{"formula": "Cl6 Cs1 In1 K2", "sg": "R3, #146", "xc": "LAK", "average electron effective mass [m_0]": 0.65}
{"formula": "Li2CaTiO4", "sg": "I-42m", "xc": "DFT-PBEsol", "average electron effective mass [m_0]": 5.32}
{"formula": "CaSrSeTe", "sg": "R3m", "xc": "hybrid DFT (HSE06)", "average electron effective mass [m_0]": 0.36}
{"formula": "Rb3KO2", "sg": "P-4m2", "xc": "WC", "average electron effective mass [m_0]": 0.36}
{"formula": "Ba1 Hf3 O9 Sr2", "sg": "P4/mmm, #123", "xc": "DFT (r2SCAN)", "average electron effective mass [m_0]": 0.49}
{"formula": "C2 Na1 Se2", "sg": "C2/m, #12", "xc": "PBEsol+D3", "remark": "doubtful", "average electron effective mass [m_0]": 1.49}
{"formula": "Cd1 O6 Sn2 Sr1", "sg": "R3, #146", "xc": "TASK", "average electron effective mass [m_0]": 0.27}
{"formula": "BaAlBSnO6", "sg": "R3", "xc": "DFT-PBEsol", "average electron effective mass [m_0]": 0.50}
{"formula": "Be1 Cd1 Te4 Zn2", "sg": "Cm, #8", "xc": "DFT (r2SCAN)", "average electron effective mass [m_0]": 0.14}
{"formula": "Hf1 O10 Ta2 W1", "sg": "P4mm, #99", "xc": "r2SCAN+rVV10", "average electron effective mass [m_0]": 1.01}
{"formula": "Al4 Ga1 N5", "sg": "I4/m, #87", "xc": "AK13", "average electron effective mass [m_0]": 0.54}
{"formula": "Mg1 Pb2 S1 Se2", "sg": "Imm2, #44", "xc": "HISS", "average electron effective mass [m_0]": 0.23}
{"formula": "Pb4 S5 Sn1", "sg": "C2/m, #12", "xc": "DFT (r2SCAN)", "remark": "doubtful", "average electron effective mass [m_0]": 0.15}
{"formula": "Ag1 H1 Se1", "sg": "Aem2, #39", "xc": "HSE06+D3(BJ)", "remark": "doubtful: it relaxed to a cell whose proportions differ from the given one's by over 8%", "average electron effective mass [m_0]": 0.32}
{"formula": "As1 Ca1 Ga1 O1", "sg": "P63mc, #186", "xc": "DFT (LDA)", "average electron effective mass [m_0]": 0.12}
{"formula": "Na1 Sb1 Zn1", "sg": "P-6m2, #187", "xc": "TASK", "average electron effective mass [m_0]": 0.56}
{"formula": "S4 Se2 Sn3", "sg": "P3m1, #156", "xc": "PBEsol+SOC", "average electron effective mass [m_0]": 0.38}
{"formula": "Sc2S2Se", "sg": "Immm", "xc": "DFT-PBEsol", "average electron effective mass [m_0]": 0.42}
{"formula": "chalcopyrite BeGeN2", "xc": "HLE16", "average electron effective mass [m_0]": 0.38}
{"formula": "Ag1 Cs2 F3", "sg": "Immm, #71", "xc": "r2SCAN+SOC", "average electron effective mass [m_0]": 0.53}
{"formula": "F1 La1 Se1", "sg": "R-3m, #166", "xc": "DFT (r2SCAN)", "average electron effective mass [m_0]": 0.89}
{"formula": "Na2GaAlO4", "sg": "I-4", "xc": "r2SCAN+D3(BJ)", "average electron effective mass [m_0]": 0.40}
{"formula": "Ag2 Br1 Cl3 Cs1 Rb1", "sg": "Cm, #8", "xc": "DFT (r2SCAN)", "average electron effective mass [m_0]": 0.41}
{"formula": "KSbSe2", "sg": "R-3m", "xc": "MS0", "average electron effective mass [m_0]": 0.20}
{"formula": "I1 La3 O4", "sg": "P4/mmm, #123", "xc": "r2SCAN+D3(BJ)-ATM", "average electron effective mass [m_0]": 1.86}
{"formula": "Mo1 Se4 Te4 W3", "sg": "Pmm2, #25", "xc": "hybrid DFT (HSE06)", "remark": "doubtful", "average electron effective mass [m_0]": 0.47}
{"formula": "S2 Se2 Te1 Zn5", "sg": "Imm2, #44", "xc": "DFT (LDA)", "average electron effective mass [m_0]": 0.11}
{"formula": "Ca2 Sn1 Te3", "sg": "Immm, #71", "xc": "DFT-PBEsol", "average electron effective mass [m_0]": 0.12}
{"formula": "Cd1 In1 P1 Se1", "sg": "R3m, #160", "xc": "DFT-PBEsol", "average electron effective mass [m_0]": 0.04}
{"formula": "Ca2SnF8", "sg": "C2/m", "xc": "MS2", "average electron effective mass [m_0]": 0.72}
{"formula": "In2Ga2As2PSb", "sg": "Cmm2", "xc": "hybrid DFT (HSE06)", "average electron effective mass [m_0]": 0.04}
{"formula": "Pb2Sn2TeS2Se", "sg": "Cm", "xc": "EV93", "remark": "doubtful", "average electron effective mass [m_0]": 0.17}